Task: estimate the optB88-vdW result for a free-standing 2D crystal of Al₃B₅N₅P₃ (Cm) (number of layers: 1).
Answer: hole effective mass mh* harmonically averaged over directions 0.337 m_0

Q: What does EV93 give for the (010) facet of La₃RuSn intermetallic (P2₁/m) (7.2 Å thick layer)?
A: The density of states within about 0.2 eV of the Fermi energy is 0.836 states/eV per atom.

Task: estimate the r2SCAN+rVV10 result for the (100) facet of YNiP₂ (yttrium nickel phosphide) (I-4m2) (3.8 Å thick layer).
Answer: γ_surf 1.49 J/m^2

Q: What does r²SCAN give for U₂Ni₃Al intermetallic (P6₃/mmc)?
A: The magnetic moment is 0.55 Bohr magnetons per atom.

Q: What does WC give for the (110) facet of Zr₃NbN₃ (zirconium niobium nitride) (Cmcm) (12.6 Å thick layer) (remark: doubtful: it includes the strain energy of another functional's geometry)?
A: The γ_surf is 3.04 J/m^2.

Q: What does TM give for the (101) facet of Pd₂AgCu₃ intermetallic (P4/mmm) (8.5 Å thick layer) (remark: doubtful: it includes the strain energy of another functional's geometry)?
A: The γ_surf is 2.08 J/m^2.

Q: What does GGA-PBEsol give for K₂Li₂ThS₄ (potassium lithium thorium sulfide) (C2/m) (remark: doubtful)?
A: The electron band mass is 0.90 m_0.

Q: What does r2SCAN+D3(BJ)-ATM+SOC give for the (110) facet of ScAuZnAl intermetallic (F-43m) (6.8 Å thick layer)?
A: The density of states within about 0.2 eV of the Fermi energy is 0.528 states/eV per atom.

Q: What does SevenNet-l3i5 (machine-learned potential) give for a neutral O vacancy in Ba2ZrRuO6 (Fm-3m) (30-atom cell, from the pure elements)?
A: The ΔEf is 4.13 eV.

Q: What does r²SCAN give for RuAsSe (P21/c)?
A: The length of lattice vector a is 6.104 Å, the cell parameter along the b axis is 6.088 Å and the cell parameter along the c axis is 6.172 Å.

Task: estimate the PET-MAD-S 1.6 (machine-learned potential) result for Ba₅Ga intermetallic (P4/mmm) (remark: without LO-TO splitting).
Answer: highest optical phonon frequency at Γ 106 cm-1

Q: What does GGA-PBEsol give for the (0001) facet of Mn₃Fe intermetallic (P6₃/mmc) (11.7 Å thick layer)?
A: The density of states within about 0.2 eV of the Fermi energy is 1.094 states/eV per atom.

Q: What does HLE16 give for a free-standing 2D crystal of Sn₂ZnO₃ (tin zinc oxide) (Pmn2₁) (number of layers: 1)?
A: The electron band mass is 0.77 m_0.

Q: What does EAM (force field) give for the (110) surface of PtNiCu3 (Imm2) (6.3 Å film)?
A: The γ_surf is 1.98 J/m^2.

Task: estimate the PBEsol+SOC result for a film, in (001) orientation, of InSn₂ intermetallic (~7 Å thick, outermost Sn replaced by Pb).
Answer: vacuum work function 3.66 eV

Q: What does r²SCAN give for the (11-20) facet of RuIr₃ intermetallic (R-3m) (5.4 Å thick layer)?
A: The avg. NN distance rNN is 2.535 Å, the film thickness (nucleus to nucleus) is 3.727 Å and the minimum interatomic distance is 2.522 Å.